Computed values

When the reaction SiH2Cl2(g) → SiHCl2* + H* (dissociative adsorption) at the two atoms of one dimer (bare Si and bare Si) on otherwise Br-terminated Si(001)-(2×1) (lateral cell area of 2.36 nm²) is calculated with HSE06-D3(BJ)//r²SCAN+rVV10 with a CCSD(T) cluster correction (remark: r2SCAN+rVV10 missed its lab check on barriers), the activation barrier relative to the adsorbed state is 0.54 eV, the ΔE‡ measured from the infinitely separated reactants is -0.16 eV, the reverse activation barrier E_a(rev) is 2.09 eV and the effective energy barrier (largest climb from any state to any later state on the path) is 0.54 eV. When the reaction C6H5S* + H* → PhSH at a full inhibitor layer of benzenethiol (bound by PhSH + NH2* → C6H5S* + NH3; 3.4 per nm²) on amorphous Si3N4 with 4.3 NH2 and 4.3 NH per nm² (1.16 nm² cell) is calculated with r²SCAN+rVV10 (remark: this method missed its lab check on layers' densities and losses; from a constrained structure, not a true saddle; its edge-sharing tetrahedra may be unusually reactive; one patch of a glass that a learned potential made; the slab has a lower form), the activation energy is 2.90 eV. When the reaction H2 → H* + H* on clean (100) surface of copper (slab cell with a surface area of 1.01 nm²) is calculated with RPBE//r²SCAN+rVV10 (remark: r2SCAN+rVV10 missed its lab check on barriers), the activation energy from the adsorbed state is 0.43 eV and the transition-state level, with the zero of energy at the separated reactants is 0.69 eV. When the reaction H* + H* → H2(g) (recombinative desorption) at the two atoms of one dimer (Si-H and C-H) on hydrogen-passivated silicon (001) surface with 2×1 periodicity (lateral cell area of 2.36 nm²) is calculated with RPBE//r²SCAN+rVV10 (remark: r2SCAN+rVV10 missed its lab check on barriers), the activation barrier is 2.93 eV and the backward barrier from the adsorbed products is 0.93 eV. When the reaction [C4H9O3P]H* + MoO2Cl2 → [C4H9O3P]MoOCl2(OH)* at a full inhibitor layer of butylphosphonic acid (bound by BuPO3H2 → PC4H10O3* + ½ H2; 5.9 per nm²) on clean (110) surface of molybdenum (slab cell with a surface area of 1.54 nm²) is calculated with optB88-vdW//r²SCAN+rVV10 (remark: not checked against measurements; a higher saddle may lie on the way; the adsorbed precursor is ionized, so this holds only at about one per cell), the activation energy from the adsorbed state is 3.02 eV. We ran HSE06-D3(BJ)//r²SCAN+rVV10 on the reaction O-H* + SiMe3Cl → O-SiMe3* + HCl (first ligand exchange) on OH-covered a-SiO2 with 4.1 OH nm⁻² (lateral cell area of 1.45 nm²) (remark: r2SCAN+rVV10 missed its lab check on barriers; one patch of a glass that a learned potential made; the reference surface relaxed to a lower form) and found that its activation barrier relative to the adsorbed state is 1.42 eV, its ΔE‡ measured from the infinitely separated reactants is 0.46 eV, its backward barrier from the adsorbed products is 1.05 eV and its overall barrier height, largest energy difference between any state and a later, higher one, counting desorption is 1.42 eV. When the reaction Ru(chd)(CO)3 → C9H7O3Ru* + H* (by C-H scission, on the surface's metal atoms; Ru(chd)(CO)3 = tricarbonyl(1,3-cyclohexadiene)ruthenium) at a full inhibitor layer of acetylacetone (enol) (bound by Hacac → C5H7O2* + ½ H2; 3.4 per nm²) on clean TiN(100) (slab cell with a surface area of 1.78 nm²) is calculated with r²SCAN+rVV10 (remark: not checked against measurements; from a constrained structure, not a true saddle; its electronic state is in doubt), the activation energy from the adsorbed state is 5.05 eV. We ran HSE06-D3(BJ)//r²SCAN+rVV10 on the ligand transfer F* + HBr → Br* + HF, which hands Br to a top Ga atom (originally bonded to 3 F and 2 O) on β-Ga2O3(010) slab with a fluorinated surface holding 11.6 F per nm² (A = 1.37 nm² per surface cell) (remark: r2SCAN+rVV10 missed its lab check on barriers; the barrier may be largely the molecule's release from another site; the surface is metastable, as it has a lower form) and found that its activation barrier relative to the adsorbed state is 0.05 eV, its relative energy of the transition state, with the separated reactants as zero is -0.62 eV, its backward barrier from the adsorbed product state is 1.06 eV and its maximum energy climb along the path through desorption, from any state to a later one is 0.89 eV. We ran HSE06-D3(BJ)//r²SCAN+rVV10 with a ωB97M-V cluster correction on the reaction Ge (second layer) + Si (top layer) → Ge (top layer) + Si (second layer) (direct exchange between the top two layers; the two bonded atoms swap places directly, with no adatom or vacancy to help) on H-terminated Si(001)-(2×1) under −3.0% in-plane strain (lateral cell area of 2.22 nm²) (remark: not checked against measurements) and found that its activation barrier is 3.59 eV and its reverse activation barrier E_a(rev) is 3.47 eV. We ran RPBE//r²SCAN+rVV10 on the reaction SiH2Cl2(g) → SiHCl2* + H* (dissociative adsorption) at the two atoms of one dimer (bare Ge and bare Ge) on bare Si0.75Ge0.25(001)-2×1 surface, epitaxially strained to silicon (−1.0%) (lateral cell area of 2.36 nm²) (remark: r2SCAN+rVV10 missed its lab check on barriers; one random arrangement of the alloy) and found that its activation barrier relative to the adsorbed state is 0.67 eV, its ΔE‡ measured from the infinitely separated reactants is 0.84 eV, its reverse activation barrier E_a(rev) is 1.62 eV and its effective energy barrier (largest climb from any state to any later state on the path) is 0.84 eV. We ran HSE06-D3(BJ)//r²SCAN+rVV10 on the reaction Si3H8(g) → SiH(SiH3)2* + H* (dissociative adsorption) at the two atoms of one dimer (bare Ge and bare Ge) on otherwise H-terminated Ge(001)-(2×1) (lateral cell area of 2.56 nm²) (remark: r2SCAN+rVV10 missed its lab check on barriers) and found that its activation barrier relative to the adsorbed state is 0.63 eV, its ΔE‡ measured from the infinitely separated reactants is -0.22 eV, its reverse activation barrier E_a(rev) is 2.01 eV and its effective energy barrier (largest climb from any state to any later state on the path) is 0.63 eV. When the etch step *Ge + *OH + HF(g) → *Ge-F + H2O(g) (HF turning OH into H2O; once the site has reacted with 1 HF) on pristine rutile GeO2(110) (A = 1.07 nm² per surface cell) is calculated with r²SCAN+rVV10 (remark: not checked against measurements; sensitive to the slab's thickness), the activation barrier relative to the adsorbed state is 0.10 eV, the relative energy of the transition state, with the separated reactants as zero is -0.55 eV and the backward barrier from the adsorbed product state is 0.09 eV. When the reaction O-H* + Hf(NEtMe)4 → O-Hf(NEtMe)3* + HNEtMe (Hf(NEtMe)4 = tetrakis(ethylmethylamido)hafnium) at a full inhibitor layer of aniline (bound by aniline + OH* → C6H6N* + H2O; 4.2 per nm²), less one molecule per cell, on amorphous HfO2 film surface with an areal OH density of 6.7/nm² (slab cell with a surface area of 1.19 nm²) is calculated with ωB97M-V//r²SCAN+rVV10 (remark: not checked against measurements; a surface atom is drawn up, over an unknown barrier; an unconfirmed saddle; crowded by its periodic images; one patch of a glass that a learned potential made), the activation energy from the adsorbed state is 1.46 eV. When the etch step *WBr + *Br → WBr2(g) (the W is an adatom, and takes Br from the terrace) on W(110) at a terrace loading of 0.9 Br/nm² (A = 1.13 nm² per surface cell) is calculated with RPBE//r²SCAN+rVV10 (remark: not checked against measurements; a higher saddle may lie on the way; the initial surface has a lower form), the activation barrier is 0.27 eV. When the reaction OH* + pyrrole → NC4H4* + H2O on amorphous Al2O3 film surface with an areal OH density of 7.2/nm² (slab cell with a surface area of 1.11 nm²) is calculated with optB88-vdW//r²SCAN+rVV10 (remark: r2SCAN+rVV10 missed its lab check on barriers; includes a surface proton's move; one patch of a glass that a learned potential made; other bonds change too; the slab has a lower form), the activation energy from the adsorbed state is 1.11 eV. We ran r²SCAN+rVV10 on the reaction O-H* + RuCpEt(CO)2 → O-Ru(C5H5)(CO)2* + C2H6 (RuCpEt(CO)2 = dicarbonyl(cyclopentadienyl)(ethyl)ruthenium) on hydroxylated monoclinic ZrO2(-111), with 4.5 bridging OH per nm² (1.33 nm² cell) (remark: this method missed its lab check on barriers; the saddle may be that of another motion) and found that its activation energy from the adsorbed state is 1.80 eV and its transition-state level, with the zero of energy at the separated reactants is 0.84 eV.